Calculated properties

NbTl₂SCl₅ (space group #107) was studied in HSE06, where its mean electron mass equals 1.59 electron masses.